Computed values

## monoclinic hafnia, complex of N substituting for O and La substituting for Hf, charge -1, spin 1/2, on the O site with 4 Hf at a mean 2.20 Å, about C1 symmetry, nucleus: O with 3 Hf at 2.05 to 2.15 Å, 2.79 Å from the atom with the most spin
r2SCAN on HSE06 geometries results
remark: this charge is never the stable one; in a test radical the isotropic part was over 25% off the all-electron value
isotropic ¹⁷O hyperfine coupling a: -10.3 MHz
axial ¹⁷O hyperfine coupling b (A∥ = a + 2b): -6.17 MHz

## (101)-oriented α-cristobalite SiO₂ with 4.9 single surface silanol groups per square nanometer, etch step (*CH2)SiF(CH3)2 + HF(g) → *CH3 + SiF2(CH3)2(g) (HF breaking the last Si-C back bond), 1.63 nm² slab model
transition-state theory on rev-vdW-DF2//r2SCAN+rVV10 results
remark: r2SCAN+rVV10 missed its lab check on barriers
log10 of the rate of crossing the barrier in s⁻¹ (from the gas at 1 Torr, per free site, 25 °C): -15.7
log10 of the rate of crossing the barrier in s⁻¹ (from the gas at 1 Torr, per free site, 250 °C): -7.7
log10 of the rate of crossing the barrier in s⁻¹ (from the gas at 1 Torr, per free site, 600 °C): -3.4
log10 of the rate constant of crossing the barrier in s⁻¹ (from the adsorbed state, 25 °C): -10.8
log10 of the rate constant of crossing the barrier in s⁻¹ (from the adsorbed state, 250 °C): -0.8
log10 of the rate constant of crossing the barrier in s⁻¹ (from the adsorbed state, 600 °C): 4.5